Computed values

We ran LAK on r2SCAN geometries on the nearest metal to an H on metal at an O vacancy holding one H (charge -1; with two electrons trapped on metals) in a-In-Zn-O (cation ratio In:Zn = 2:1) (remark: such values missed their lab check; a learned potential made the glass; most sites may ionize in a larger cell; some sites aren't minima in HSE06; some sites include a lasting rearrangement of the glass; most sites are probably less stable than at charge +1) and found that its size of the quadrupole coupling C_Q of ⁶⁷Zn (mean over 8 sites where that is Zn) is 19.3 MHz, its size of the quadrupole coupling C_Q of ⁶⁷Zn (lowest of 8 sites where that is Zn) is 9.6 MHz, its size of the quadrupole coupling C_Q of ⁶⁷Zn (highest of 8 sites where that is Zn) is 31.7 MHz and its scatter (1σ) of the size of the quadrupole coupling C_Q of ⁶⁷Zn (over 8 sites where that is Zn) is 6.8 MHz. When the nearest metal to an H on metal at an O vacancy holding two H (charge 0) in amorphous oxide with a metal composition of In:Ga:Zn = 3:1:2 is calculated with r2SCAN (remark: such values missed their lab check; a learned potential made the glass; some sites include a lasting rearrangement of the glass), the size of the quadrupole coupling C_Q of ⁶⁷Zn (mean over 5 sites where that is Zn) is 22.6 MHz, the size of the quadrupole coupling C_Q of ⁶⁷Zn (lowest of 5 sites where that is Zn) is 10.6 MHz, the size of the quadrupole coupling C_Q of ⁶⁷Zn (highest of 5 sites where that is Zn) is 35.4 MHz and the scatter (1σ) of the size of the quadrupole coupling C_Q of ⁶⁷Zn (over 5 sites where that is Zn) is 9.5 MHz.